Computed values

Li$_{2}$AcBS$_{4}$ in I-42m by r2SCAN => electron effective mass m* 0.44 m₀
H$_{4}$NI in P4/nmm by AFQMC => atomisation energy per atom 3.097 eV atom⁻¹
PtAuAgZn in P4mm by r2SCAN => a-axis length 2.886 Å, cell length c 7.588 Å, density ρ 14.85 g cm⁻³, average nearest-neighbor distance 2.704 Å
CaAl2SnO6 in R3 by MACE-MPA-0 (machine-learned potential) => incompressibility 157 GPa
Rb$_{5}$KO$_{2}$Te in P4/mmm by WC (remark: doubtful) => hole effective mass m$_{h}$* harmonically averaged over directions 2.186 m₀
Ag2HgGeTe4 in I-4, +1.5% biaxial strain in the (001) plane, other dimensions held by PBEsol => min. optical phonon freq. at Γ (imag. as negative) 26.78 cm-1
sulphur in Cmcm by vdW-DF3-opt1 => min. optical phonon freq. at Γ (imag. as negative) 65.38 cm-1
NiPt in R-3m, (10-10)-plane biaxial strain: +2.25%, cell clamped out of plane by r2SCAN => average nearest-neighbor distance 2.669 Å, minimum first-shell coordination distance d$_{min}$ of Ni 2.669 Å, maximum first-shell Ni–neighbour separation r$_{max}$ 2.760 Å
BaHfBi2 in R-3m, +2% biaxial strain in the (0001) plane by HSE06 => mean atomic volume 35 Å³/atom
NiGe in P4/nmm by PET-MAD-S 1.6 (machine-learned potential) (remark: without LO-TO splitting) => highest Γ-point phonon frequency 298 cm-1
Al$_{2}$Ga$_{2}$PAs$_{3}$ in Pmm2 by TPSS => theoretical bandgap 1.3 eV
Y$_{3}$CuZrS$_{7}$ in P6$_{3}$mc by PBEsol => static dielectric constant 18
ZnMnO$_{3}$ in R-3 by PBEsol (remark: without LO-TO splitting) => highest Γ-point phonon frequency 669 cm-1
CdBeZn2S4 in P3m1, +2.25% shear strain between [1-100] and [0001] by PBEsol+D3(BJ) => E(ε) − E(0) 0.722 meV per atom, tangential stress 0.552 GPa
Cd$_{3}$Hg$_{2}$STe$_{4}$ in Imm2 by PET-OMAD-S (machine-learned potential) => mean atomic volume 32 Å³/atom
Mg$_{2}$Cd$_{2}$SSe$_{3}$ in P3m1 by WC => theoretical direct band gap 1.200 eV